Task: estimate the r2SCAN shifted to the HSE06 gap result for KMoTeO6 (P-31c).
Answer: refractive index at long wavelengths 2.10, electronic permittivity 4.42, refractive index at 589 nm 2.91, birefringence at long wavelengths 0.457, birefringence at 589 nm 1.454 and onset of direct absorption at 1 per μm 2.11 eV

Task: estimate the r2SCAN result for Pd4Ag3Sn (I4/mmm) (remark: elastically unstable).
Answer: density 11 g/cm³

Task: estimate the r2SCAN+rVV10 result for SnHPO4 (P2_1/c).
Answer: field gradient Vzz (Sn) -20.9 ×10²¹ V/m², field gradient's asymmetry (Sn) 0.09, field gradient Vzz (H) 2.35 ×10²¹ V/m², field gradient's asymmetry (H) 0.14, quadrupole coupling size (H) 0.163 MHz and highest NQR line (H) 0.128 MHz

Q: What does r2SCAN give for TiTaCo (Fddd)?
A: The mean Bader basin volume (Ti) is 11.2 Å³, the mean Bader basin volume (Ta) is 18.1 Å³ and the mean Bader basin volume (Co) is 15.7 Å³.

Q: What does r2SCAN give for VAgAu2 (P4/mmm)?
A: The plasma frequency is 4.55 eV, the rms Fermi velocity is 5.73 ×10⁵ m/s, the resistivity times mean free path is 14.5 ×10⁻¹⁶ Ω m², the lowest plasma frequency is 3.89 eV, the highest plasma frequency is 4.85 eV and the resistivity times mean free path along best axis is 13.0 ×10⁻¹⁶ Ω m².

Q: What does HSE06 give for Ca2Ru2O7 (Ima2)?
A: The theoretical band gap is 1.71 eV.

Task: estimate the r2SCAN+U result for Ce4AmO9 (Imm2).
Answer: electrons per atom (filled shells, Ce 5d) 1.3, band centre from the Fermi level (filled shells, Ce 5d) -4.65 eV, electrons per atom (filled shells, Ce 4f) 0.9, band centre from the Fermi level (filled shells, Ce 4f) -2.36 eV, electrons per atom (filled shells, Am 6d) 1.2 and band centre from the Fermi level (filled shells, Am 6d) -4.37 eV

Q: What does r2SCAN+rVV10 give for InCl5 (P2/m)?
A: The volume is 27.4 Å³/atom.